Task: estimate the r2SCAN+rVV10 result for CoSi₂(111) with an Si-Co-Si surface trilayer, originally bare, with an adsorbed Cl density of 3.6 atoms nm⁻² (1.10 nm² surface cell) (remark: from a provisional projection).
Answer: mean ICOHP of the intact Si–Co back bonds before modification, for surface Si bonded to 1 Cl of the added atoms -2.43 eV and mean ICOHP per intact Si–Co back bond in the modified surface, surface Si carrying 1 added Cl -1.89 eV